compound, space group, method, result
Ge3O4Zn, No. 65, MACE-MPA-0 (machine-learned potential), arithmetic mean of the Voigt and Reuss shear moduli 27.18 GPa; Young's modulus E in the Hill approximation 77.14 GPa; maximum zone-centre vibrational frequency of the computational cell 415.8 cm-1; Hill-averaged Poisson ratio 0.419; polycrystalline P-wave velocity 5.906 km s⁻¹; shear sound speed (polycrystalline) 2.202 km s⁻¹
AlCo2Fe, No. 123, EAM (force field), arithmetic mean of the Voigt and Reuss shear moduli 60.42 GPa; Young's modulus E in the Hill approximation 158.3 GPa; elastic constant C11 185.0 GPa; elastic constant C12 130.7 GPa; elastic constant C13 115.6 GPa; elastic constant C33 165.5 GPa
HfO6Sr2Ti, No. 99, PBEsol, arithmetic mean of the Voigt and Reuss shear moduli 91.93 GPa; Young's modulus E in the Hill approximation 230.8 GPa; elastic constant C11 309.9 GPa; elastic constant C12 117.9 GPa; elastic constant C13 87.85 GPa; elastic constant C33 230.9 GPa
MoB4 (molybdenum tetraboride), No. 71, PET-OMAD-S (machine-learned potential), arithmetic mean of the Voigt and Reuss shear moduli 224.1 GPa; Young's modulus E in the Hill approximation 527.5 GPa